DFT results

- Pt substituting for Mo in amorphous Mo2C, unweighted average over sites: DFT-r2SCAN (remark: not checked against measurements; a learned potential made the glass; some hops differ from the host atom's; sites were chosen for an easy hop of the host's atom) binding energy to a neighbouring Mo vacancy (positive if they attract) 0.48 eV, activation energy of the vacancy hop relative to Mo's own (barrier difference less binding) -0.64 eV